Calculated properties

At the DFT (r2SCAN) level, the (110) surface of Hf₂TaIr (space group P4/mmm) (slab thickness = 4.6 Å) shows a mean distance to the nearest neighbour of 2.688 Å, a distance between the film's outermost nuclei of 2.495 Å and a shortest distance between two atoms of 2.661 Å. At the DFT (r2SCAN) level, the (11-20) surface of NiAgCu2In2 (space group P3m1) (6.6 Å film) shows a mean distance to the nearest neighbour of 2.561 Å, a distance between the film's outermost nuclei of 5.053 Å and a shortest distance between two atoms of 2.427 Å. At the DFT-PBEsol level, the (010) surface of PuCoC₂ (space group Amm2) (slab thickness = 4.5 Å) shows a mean distance to the nearest neighbour of 1.755 Å, a distance between the film's outermost nuclei of 3.264 Å and a shortest distance between two atoms of 1.378 Å. At the DFT (r2SCAN) level, the (110) surface of VMo4Ir5 (space group P4/mmm) (5.8 Å film) shows a mean distance to the nearest neighbour of 2.659 Å, a distance between the film's outermost nuclei of 3.817 Å and a shortest distance between two atoms of 2.579 Å.